Computed values

Crystal  Symmetry  Theory  K0 [GPa]
CaGa2S3Se  P1, #1  SevenNet-l3i5 (machine-learned potential)  25
GaB2NSb2  P3m1, #156  DFT-PBEsol  104